Calculated properties

Pt3TeS5 (Cm)
functional: BEEF-vdW
remark: doubtful: it relaxed to a cell whose proportions differ from the given one's by over 8%
volume: 22.5 Å³/atom